Computed values

crystal  system  method  remark  Ga 1s binding energy shift without final-state effects, relative to the Ga average in the defect-free film [eV]  Ga 1s binding energy shift in the initial-state approximation, relative to the same atom without the defect [eV]
amorphous InGaZnO4 of low density (5.53 g/cm³)  Ga atom (bonded to 4 O; to 5 O without the defect; 3.74 Å from the defect) at an O vacancy holding one H (charge -1; as H on metal; the missing O was bonded to 2 In, 1 Ga and 1 Zn; nearest metals Zn at 1.6 Å, In at 2.0 Å, In at 2.7 Å, Ga at 3.3 Å and Zn at 3.4 Å)  DFT (r2SCAN)  not checked against measurements; a learned potential made the glass; metals trap two of the electrons, and in HSE06 such forms are almost never as stable as charge +1; includes a lasting rearrangement of the glass; without the cell's charged background, about 0.2 eV higher per unit of positive charge; with the core hole its sign may differ  0.06  0.27